Task: estimate the r2SCAN+rVV10 result for the etch step (*O)3SiF + HCl(g) + H2O(g) → (*O)2SiClF + *OH + H2O(g) (HCl breaking the Si-O back bond, with H2O as the proton's relay) on α-cristobalite SiO2(101) surface with 4.9 single silanols/nm² (supercell cross-section 1.63 nm²) (remark: not checked against measurements; a better way to the gas may need less).
Answer: desorption energy E_des of the volatile product 0.61 eV